First-principles data

[RPBE//rev-vdW-DF2] reaction Ni(dmap)2* → Ni(dmap)* + dmap* on Al/Ni-terminated NiAl(110) precovered with 1.2 dmap per nm², 1.64 nm² cell, dmap: 1-dimethylamino-2-propoxide (remark: the layer has a lower arrangement that the search missed; the search may have missed a lower arrangement of the layer; any barrier to entering the layer is left out; DFT didn't follow the whole path): transition-state energy relative to the gas-phase reactant = 0.97 eV